Simulation summary

* tantalum ruthenium silicide (TaRu$_3$Si$_2$) (P4/mmm): rev-vdW-DF2 mean density of states in a window of roughly ±0.2 eV centred on E$_F$ 0.555 states/eV per atom
* TiNbSe4 (P-3m1): rev-vdW-DF2 formation energy from the elements -1.02 eV atom⁻¹
* Ca$_4$Cu$_4$Sb$_3$As (I4mm): r²SCAN+SOC formation energy from the elements -0.76 eV atom⁻¹
* TiHfMoC3 (Imm2): GGA-PBEsol lowest zone-center optical phonon frequency (negative if imaginary) 154.5 cm⁻¹
* Au$_5$Ag intermetallic (Cmmm), +1% uniaxial strain along [010], other dimensions held: HSE mean density of states in a window of roughly ±0.2 eV centred on E$_F$ 0.224 states/eV per atom
* AlB$_2$PAs$_2$ (Imm2): GGA-PBEsol CBM effective mass 0.34 m0
* Ba4GeAs (P4/mmm): HSE mean density of states in a window of roughly ±0.4 eV centred on E$_F$ 0.464 states/eV per atom, maximum phonon frequency at Γ (simulation cell) 129.0 cm⁻¹
* Pd$_2$PtSn intermetallic (P4/mmm), -3% biaxial strain in the (001) plane: vdW-DF2 atomic volume 18.3 Å³ per atom
* HfSi$_2$O$_6$ (Cm): DFT-LDA harmonic mean of the directional hole effective masses 1.764 m0
* scandium gallium aluminum nitride (ScGaAlN$_3$) (I4mm): GGA-PBEsol (remark: doubtful) ⟨ε$_∞$⟩ 9.662, polarization-averaged long-wavelength refractive index 3.108
* Cs2LiInF6 (P-3m1): DFT-LDA CBM effective mass 0.55 m0
* Ti$_2$VSn intermetallic (Ama2): AM05 calculated E$_{gap}$ 0.00 eV